HgZnSeTe (space group P3m1) by Stillinger-Weber (force field) → lowest optical phonon at the zone centre (negative if imaginary) 57.67 cm⁻¹
KCo2SbAs (space group I4mm) by PBEsol → lowest optical phonon at the zone centre (negative if imaginary) 107.9 cm⁻¹